DFT results

Compound  Space group  System  Theory  Remark  Lowest principal value of the saddle's elastic dipole less the ground state's orientation average (positive if it expands the crystal) [eV]  Middle principal value of the saddle's elastic dipole less the ground state's orientation average (positive if it expands the crystal) [eV]  Highest principal value of the saddle's elastic dipole less the ground state's orientation average (positive if it expands the crystal) [eV]
tetragonal GeO2  -  vanadium hopping between interstitial positions, path: the lowest for long-range travel along one line, charge +2  DFT-PBEsol  the supercell may bias an open shell's anisotropy; not checked against measurements  7.0  8.2  12.1
bromellite (BeO)  -  boron hopping between interstitial positions, path: the lowest for long-range travel, charge +3  DFT-HSE06  depends on the cell's size; not checked against measurements  7.4  10.8  13.5
hexagonal La2O3  -  calcium hopping between interstitial positions, path: the lowest for long-range travel within one plane, charge +2  DFT-PBEsol  not checked against measurements  -0.8  1.4  23.3
fcc Pt  -  Va_Pt-mediated Au_Pt diffusion, path: the lowest for long-range travel  DFT-PBEsol  a rival form or path lies close; this method missed its lab check  -0.6  2.8  11.1
cubic ZnS  -  lanthanum hopping between interstitial positions, path: the lowest for long-range travel, charge +3  DD-r2SCAN  not checked against measurements  -3.1  -0.4  8.1
rhombohedral LaAlO3  R-3c  Ru migration by the interstitial mechanism, path: the lowest for long-range travel, charge +1  DFT-r2SCAN  rough, as the host's stress is far from linear; a rival form or path lies close; the supercell may bias an open shell's anisotropy; an unconfirmed saddle; depends on the cell's size; not checked against measurements  -7.2  8.9  16.6
HfSiO4  I41/amd  molybdenum hopping between interstitial positions, path: the lowest for long-range travel along one line, charge +2  DFT-HSE06  the supercell may bias an open shell's anisotropy; not checked against measurements  -3.8  3.7  10.1
anatase TiO2  I41/amd  Ar migration by the interstitial mechanism, path: the lowest for long-range travel, charge 0  DFT-PBEsol  a rival form or path lies close; not checked against measurements  -5.3  7.9  16.5
fluorite CaF2  -  bromine hopping between interstitial positions, path: the lowest for long-range travel, charge +1  DFT-r2SCAN  not checked against measurements  -5.7  -1.8  0.5
cubic BAs  -  titanium hopping between interstitial positions, path: the lowest for long-range travel, charge +1  DFT-HSE06  a change of spin could lower the barrier; not checked against measurements  -6.2  9.6  13.7
B3 AlAs  -  gold hopping between interstitial positions, path: the lowest for long-range travel, charge +1  DFT-r2SCAN  a rival form or path lies close; not checked against measurements  -2.2  -1.3  -1.3
3C-GaP  -  sulfur hopping between interstitial positions, path: the lowest for long-range travel, charge 0  DFT-r2SCAN  not checked against measurements  -6.1  4.5  5.7